Calculations on GaInTl2Se4 (I-42m, No. 121) with r²SCAN (remark: doubtful: it includes the strain energy of another functional's geometry) yield an energy of mixing from TlInSe2 and TlGaSe2 in the I4/mcm structure of 1.108 meV/atom.